First-principles data

[PBEsol] TiIr8 [I4/mmm], (110) surface, 11.5 Å film: density of states within about 0.2 eV of the Fermi level = 1.214 states/eV per atom
[r²SCAN] La2Au2Al [P4/mbm], (100) surface, 11.8 Å film: density of states within about 0.2 eV of the Fermi level = 0.659 states/eV per atom